{"compound": "r-BN", "space_group": "R3m", "system": "sheet, 1 layer", "method": "rSCAN", "remark": "doubtful: it includes the strain energy of another functional's geometry", "enthalpy of formation [eV per atom]": -1.38}
{"compound": "Bi3SbTe6", "space_group": "Cm", "system": "sheet, 1 layer", "method": "PBE+D4", "computed direct band gap [eV]": 1.164}